First-principles data

r²SCAN, harmonic run on NiGa₅ (I4/mcm), element: Ga finished: RMS displacement of Ga along one axis at 298 K (r2SCAN) = 0.106 angstrom
r²SCAN, harmonic run on Zr₅Ga₂C₃ (R-3m), element: Ga finished: RMS displacement of Ga along one axis at 298 K (r2SCAN) = 0.135 angstrom